When Ni9Mn2Nb in P4/mmm, no. 123 is calculated with DFT-r2SCAN, the Drude plasma frequency is 3.22 eV, the Fermi-surface rms average of v_F is 3.03 ×10⁵ m/s, the resistivity–mean free path product (ρλ) is 17.3 ×10⁻¹⁶ Ω m², the lowest Drude plasma frequency is 2.17 eV, the maximum plasma frequency is 3.64 eV and the best-axis ρλ is 14.2 ×10⁻¹⁶ Ω m².

When SnV6Si in Pm-3, no. 200 is calculated with DFT-r2SCAN, the Drude plasma frequency is 3.20 eV, the Fermi-surface rms average of v_F is 2.26 ×10⁵ m/s, the resistivity–mean free path product (ρλ) is 12.1 ×10⁻¹⁶ Ω m² and the spin polarization of the current is -18 %.

When Hf2Te3 in P21/m, no. 11 is calculated with r2SCAN+rVV10, the Drude plasma frequency is 1.00 eV, the Fermi-surface rms average of v_F is 2.46 ×10⁵ m/s, the resistivity–mean free path product (ρλ) is 136 ×10⁻¹⁶ Ω m², the lowest Drude plasma frequency is 0.65 eV, the maximum plasma frequency is 1.17 eV and the best-axis ρλ is 98.1 ×10⁻¹⁶ Ω m².

We ran DFT-r2SCAN on Nb3Se5 in P1, no. 1 and found that its Drude plasma frequency is 0.48 eV, its Fermi-surface rms average of v_F is 1.86 ×10⁵ m/s, its resistivity–mean free path product (ρλ) is 428 ×10⁻¹⁶ Ω m², its lowest Drude plasma frequency is 0.41 eV, its maximum plasma frequency is 0.55 eV and its best-axis ρλ is 331 ×10⁻¹⁶ Ω m².